Computed values

diamond (C), substitutional Ba, charge state +2, 2 unpaired electrons
functional: hybrid DFT (HSE06)
remark: from a small supercell, whose images affect the defect strongly
distance from Ba to C (the 4 nearest C): 2.08 Å
stretching force constant between Ba and C (the 4 nearest C): 17.4 eV/Å²